{"compound": "cubic Y2O3", "space_group": "Ia-3", "system": "Al on Y's site, charge +2, spin 1, on the Y site with 6 O at a mean 2.28 Å, about C2 symmetry, nucleus: Y with 6 O at 2.24 to 2.37 Å, 4.96 Å from the atom with the most spin, mean of 2 alike", "method": "r2SCAN on HSE06 geometries", "remark": "the isotropic part lacks core polarization", "isotropic part of the ⁸⁹Y hyperfine tensor [MHz]": -0.17, "⁸⁹Y dipolar hyperfine coupling constant T (A∥ = A_iso + 2T) [MHz]": -0.49}